Simulation summary

When the As interstitial in monoclinic Ga₂O₃ (1E20 defects/cc, defect charge +5, free-carrier scattering off) is calculated with HSE06 (partly with r²SCAN force constants) + T-matrix and Boltzmann transport (remark: the same calculation in r2SCAN missed its lab check on dopants that give free carriers; the defect's scattering is probably a little low), the ⟨τph-def⁻¹⟩ at 1.5 THz is 53 ns⁻¹, the ⟨τph-def⁻¹⟩ at 2 THz is 230 ns⁻¹, the ⟨τph-def⁻¹⟩ at 3 THz is 260 ns⁻¹, the ⟨τph-def⁻¹⟩ at 4 THz is 270 ns⁻¹ and the ⟨τph-def⁻¹⟩ at 6 THz is 300 ns⁻¹. We ran ωB97M-V/SMD//B3LYP-D4 on the aqueous cleavage of the Hf-N bond of Hf(OH)3-NHHf(OH)3 (a cluster model of the oxidised surface of a nitride of Hf) by OH⁻ (3 further explicit waters, etchant at 1 mol/L, hydrolysis) (remark: this method missed its lab check; the metal has fewer neighbors than in many solids, so may react far more easily than its film; the metal may hold too few waters; ωB97M-V's barriers on metals are below measured ones; forms with a further bridge, which can be much lower, were left out) and found that its gas-phase electronic contribution to ΔG‡ at 25 °C is 65.8 kJ/mol, its continuum solvation contribution to the Gibbs energy of activation at 25 °C is -8.2 kJ/mol, its zero-point vibrational energy (ZPVE) contribution to the Gibbs energy of activation at 25 °C is 1.3 kJ/mol, its ΔH_therm contribution to ΔG‡(25 °C) is -2.6 kJ/mol and its activation entropy term −TΔS‡ at 25 °C is 3.9 kJ/mol. We ran r²SCAN+rVV10 on the reaction Cl(g) + H* → HCl(g) (abstraction by a radical) at a surface C atom on H-covered diamond(111) (0.88 nm² cell) (remark: this method missed its lab check on barriers; no saddle was found) and found that its energy barrier measured from the adsorbed state is 1.02 eV. We ran DFT-r2SCAN on fcc Rh Σ3(112)[1-10] symmetrical tilt grain boundary with Co solute (Rh substitutional site, 0.5 Å off the boundary plane, 1 solute/0.71 nm²) (remark: this method missed its lab check) and found that its segregation energy ΔE_seg from a bulk Rh substitutional site (negative if bound) is 0.02 eV. When the splitting of adsorbed SiH₂Cl₂ into adsorbed SiHCl₂ and one hydrogen adatom on Si-terminated NbSi₂(10-12) with silicon predeposited at an areal density of 13.7 atoms/nm² (A = 1.53 nm²) is calculated with RPBE//rev-vdW-DF2 (remark: not checked against measurements; the surface itself rearranges; the layer has a lower arrangement that the search missed), the reaction energy relative to isolated adsorbed species, without coadsorbate interactions is -0.98 eV. We ran ωB97M-V/SMD//B3LYP-D4 on the cleavage of the Si–Si bond in the Si cluster model Si(SiH₃)F₂-SiH₃ by aqueous OH⁻ (6 added explicit waters, c(etchant) = 1 mol/L, along the associative path) (remark: this method missed its lab check; the vibrations don't confirm a saddle) and found that its ΔG(TS2, Si–Si cleavage) vs. separated reactants at 25 °C is -16.7 kJ/mol. When the etch step HCl(g) → Cl (on 1 Al) + H (on 1 O), with the surface's O-Al and O-Al parted (HCl splitting its H-Cl bond, starting over Al and O) on a-Al₂O₃ surface at a coverage of 7.2 F nm⁻² (in-plane cell area of 1.11 nm²) is calculated with r²SCAN+rVV10 (remark: not checked against measurements; one patch of a glass that a learned potential made; the surface is metastable, as it has a lower form), the energy of adsorption before reaction (negative = favourable) is -0.68 eV. When the reaction As-Se + HCl → As-Cl + H-Se of one molecule with one As-Se bond in As₂Se₃ with an amorphous structure (minimum over the sampled bonds of this type) is calculated with PBE0-D3(BJ) on r²SCAN+rVV10 geometries (remark: barely checked against measurements; a learned potential made the glass; probably about 0.2 eV too low, to judge by coupled cluster on molecules; the attacked bond doesn't fully break), the TS energy (relative to the isolated molecule and bare glass) is 0.29 eV. We ran RPBE-D3(0) on r²SCAN+rVV10 geometries on one Se atom on free-standing monolayer 1H-MoS2 with two S vacancies, one in each face and as close as they can be (remark: r2SCAN+rVV10 missed the one such barrier measured; bonds of the sheet break open; partly strain, at r2SCAN+rVV10's lattice constant) and found that its transition-state energy for permeation relative to the free atom is -1.05 eV and its transition-state energy for passing through, relative to an adatom on the pristine sheet is 0.47 eV. We ran r²SCAN+rVV10 on one Kr atom in GeSe₂ with an amorphous structure (energetically preferred site in one glass model, centered 3.34 Å from the nearest atom of the unperturbed network, closest approach Kr–Se at 3.67 Å) (remark: not checked against measurements; a learned potential made the glass) and found that its solution energy (relative to the free gas, negative if bound) is -0.18 eV and its ZPE correction to E_sol is 0.01 eV. We ran DFT-r2SCAN on Ta on Si's site at the C core of the basal 90° Shockley partial in SiC (P63mc) (4H polytype, Burgers vector 1/3⟨1-100⟩, line along ⟨11-20⟩, glide plane (0001), core structure: glide set, with the double-period reconstruction, one defect per 12.3 Å of line) (remark: this method missed its lab check in Si; an electronic state is unsure) and found that its segregation energy to the dislocation with EF at VBM + 0.48 eV, sign chosen so that positive means attraction is 0.86 eV and its segregation energy to the dislocation with EF at VBM + 2.4 eV, sign chosen so that positive means attraction is 3.25 eV. When a Zn atom (bonded to 4 O; to 3 O without the defect; 3.64 Å from the defect) at interstitial H (charge -1; as H on metal; nearest metals Zn at 1.6 Å, In at 1.9 Å, In at 3.1 Å, In at 3.3 Å and Zn at 3.5 Å) in amorphous In-Ga-Zn oxide (In:Ga:Zn = 2:1:3) is calculated with DFT-r2SCAN (remark: not checked against measurements; a learned potential made the glass; usually not the lowest form at this charge; without the cell's charged background, about 0.2 eV higher per unit of positive charge; with the core hole its sign may differ), the initial-state Zn 1s core-level binding energy shift relative to the Zn average in the defect-free film is 0.10 eV and the Zn 1s binding energy shift without final-state effects, relative to the same atom in the absence of the defect is -0.71 eV. When an O atom (bonded to 1 In and 2 Ga at 1.81 to 2.18 Å) in indium gallium oxide (amorphous, 1 In per 1 Ga) (melt-quench model no. 5, without defects) is calculated with HSE06 on r²SCAN geometries (remark: such values missed their lab check; a learned potential made the glass), the C_Q(¹⁷O) is 4.80 MHz. When an O atom (neighbours Ga at 1.83 Å (which has 4 O), Zn at 1.94 Å (4 O), Zn at 2.01 Å (5 O); 1.5 Å from the defect) at an O vacancy (charge +2; the missing O was bonded to 4 Zn; nearest metals Zn at 1.8 Å, Zn at 2.1 Å, Zn at 2.4 Å, Zn at 2.5 Å and Ga at 3.0 Å) in gallium zinc oxide (amorphous, 1 Ga per 1 Zn) (broadening of 1 eV, energy axis shifted so the ZnO peak matches experiment) is calculated with LAK with a full core hole on r²SCAN geometries (remark: not checked against measurements; a learned potential made the glass), the maximum cross-section σ_max of the 1st of 4 O K-edge absorption peaks is 0.93 Mb, the O K-edge absorption cross section at the 2nd of 4 peaks is 0.96 Mb, the O K-edge XANES peak cross-section (peak 3 of 4) is 0.47 Mb and the O K-edge XAS peak cross-section (peak 4 of 4) is 0.48 Mb. We ran B3LYP-D4/C-PCM on the intermediate species in Sn–O bond rupture via H₃PO₄ attack on Sn(OH)F₂-OSn(OH)₃ (a molecular model of SnO₂) in aqueous medium (3 further explicit waters, etchant at 1 mol/L, a path on which the metal first binds the new group; at this point: with the bond whole and a new group other than water on the metal) and found that its length of the Sn–O bond to the leaving group is 2.115 Å. When a Zn atom (bonded to 4 O; 3.20 Å from the defect) at an O vacancy (charge +2; the missing O was bonded to 1 Ga and 3 Zn; nearest metals Zn at 2.2 Å, Zn at 2.3 Å, Zn at 2.3 Å, Ga at 2.7 Å and Zn at 3.2 Å) in amorphous 1:1:2 indium-gallium-zinc oxide is calculated with HSE06 on r²SCAN geometries (remark: such values missed their lab check; a learned potential made the glass), the ⁶⁷Zn quadrupole coupling constant (C_Q) is -27.4 MHz.